First-principles data

HSE06 run on AlHgCdCuSe4 [No. 82] finished: formation energy per atom = -0.67 eV per atom
MACE-MPA-0 (machine-learned potential) run on Pd2Ti3 [No. 123] finished: formation energy per atom = -0.44 eV per atom
PBEsol run on Zn3Fe3Sc6B2C [No. 12] finished: formation energy per atom = -0.30 eV per atom
TM run on Au2MgSrGe2 [No. 164] (remark: doubtful: it includes the strain energy of another functional's geometry) finished: formation energy per atom = -0.49 eV per atom
optPBE-vdW run on ZnCoLa [No. 189] (remark: doubtful: it includes the strain energy of another functional's geometry) finished: formation energy per atom = -0.23 eV per atom
BLYP run on Ti4Co [I4/m] (remark: doubtful: it includes the strain energy of another functional's geometry) finished: formation energy per atom = -0.16 eV per atom
OFR2 run on Ni3Pd3GeSi2 [No. 189] finished: formation energy per atom = -0.52 eV per atom
HSE06 run on CoSrNa2O4 [No. 82] finished: formation energy per atom = -1.67 eV per atom
r2SCAN run on K2CsBr3 [No. 71] finished: formation energy per atom = -2.07 eV per atom
PBEsol run on TiSiGe [No. 43] finished: formation energy per atom = -0.57 eV per atom
LDA run on InK3Br4 [No. 139] (remark: doubtful: it includes the strain energy of another functional's geometry) finished: formation energy per atom = -1.66 eV per atom
LDA run on BiTeSe4 [No. 10], nanosheet, layer number N = 1 finished: formation energy per atom = 0.05 eV per atom
r2SCAN run on Cd5ZnS2SeTe3 [No. 8] finished: formation energy per atom = -0.65 eV per atom
r2SCAN+rVV10 run on AlRh2Nb [No. 123] (remark: doubtful: it includes the strain energy of another functional's geometry) finished: formation energy per atom = -0.82 eV per atom
PET-OMAD-S (machine-learned potential) run on ZnSr2NP [No. 11] finished: formation energy per atom = -0.86 eV per atom
PBEsol run on CoTi3Zr3Se2 [No. 189] finished: formation energy per atom = -0.82 eV per atom
HSE06 run on SnCdSCl2 [No. 63] (remark: doubtful: it includes the strain energy of another functional's geometry) finished: formation energy per atom = -0.92 eV per atom
r2SCAN run on HgCd2Zn3Te6 [No. 8] finished: formation energy per atom = -0.48 eV per atom
HSE06 run on Sc2Nb2Fe2SiGe3 [Cm] (remark: doubtful: it includes the strain energy of another functional's geometry) finished: formation energy per atom = -0.35 eV per atom
rev-vdW-DF2 run on Pb5Sn3Ru [No. 38] finished: formation energy per atom = 0.10 eV per atom
rVV10 run on Hf4Se5Te3 [Pm], sheet, 1 layer finished: formation energy per atom = -0.97 eV per atom
PBEsol run on Cd2HgZn3S6 [Pm] finished: formation energy per atom = -0.63 eV per atom
HSE06 run on Sc2Sr3O5Te [No. 123] finished: formation energy per atom = -3.07 eV per atom
HSE06 run on GaIn4BP6 [Cm] finished: formation energy per atom = -0.18 eV per atom